Calculated properties

* InGa₃N₃As [P3m1]: PET-OMat-S (machine-learned potential) formation energy -0.11 eV atom⁻¹
* HfPtSi [Pnma]: DFT-PBE formation energy -1.10 eV atom⁻¹
* ZnLiAl [P4mm]: SevenNet-0 (machine-learned potential) formation energy -0.05 eV atom⁻¹
* TiNbRu₄IrAl₃ [Amm2]: DFT-PBE (remark: doubtful: it includes the strain energy of another functional's geometry) formation energy -0.67 eV atom⁻¹